{"formula": "HfZrO4", "sg": "R-3m", "xc": "r2SCAN meta-GGA", "directionally averaged hole effective mass (harmonic mean) [m₀]": 0.713}
{"formula": "P4S5", "sg": "P21/m", "case": "+1.5% uniaxial strain along [001]", "xc": "rev-vdW-DF2", "remark": "doubtful", "effective mass of electrons [m₀]": 0.81}
{"formula": "monoclinic ordered Sn0.5Ge0.5O2", "sg": "P2/c", "xc": "SCAN", "remark": "doubtful", "directionally averaged hole effective mass (harmonic mean) [m₀]": 2.748}
{"formula": "rhombohedral Li4PCl", "sg": "R-3m", "xc": "DFT-LDA", "directionally averaged hole effective mass (harmonic mean) [m₀]": 0.448}
{"formula": "rhombohedral Li6SbBi", "sg": "R-3m", "xc": "GGA-PBEsol", "effective mass of electrons [m₀]": 0.33}
{"formula": "tetragonal Hf3GeO8", "sg": "P4/mmm", "xc": "GGA-PBE", "volume per atom [Å^3/atom]": 10.6}
{"formula": "cubic Au3La", "sg": "Fm-3m", "xc": "GGA-PBE", "E_form [eV per atom]": -0.68}
{"formula": "TiWCN", "sg": "R3m", "xc": "SevenNet-l3i5 (machine-learned potential)", "G_VRH [GPa]": 87.58, "Young's modulus E in the Hill approximation [GPa]": 241.3, "elastic stiffness constant C11 [GPa]": 447.9, "elastic stiffness constant C12 [GPa]": 280.5, "elastic stiffness constant C13 [GPa]": 260.4, "elastic stiffness constant C33 [GPa]": 464.0}
{"formula": "tetragonal AlBP2", "sg": "P-4m2", "xc": "r2SCAN meta-GGA", "volume per atom [Å^3/atom]": 15.9}
{"formula": "orthorhombic barium plumbate", "sg": "Imma", "case": "+1.6% equibiaxial strain in (001)", "xc": "GGA-PBE", "d_max from O to its first coordination shell [Å]": 2.244, "ε_zz (z normal to the (001) plane) [%]": -1.116}
{"formula": "HfPtS4", "sg": "P2/m", "xc": "HSE06@PBE", "theoretical E_gap [eV]": 1.31}
{"formula": "monoclinic CoPt2PdSi4", "sg": "Pm", "xc": "PET-OMat-S (machine-learned potential)", "volume per atom [Å^3/atom]": 14.3}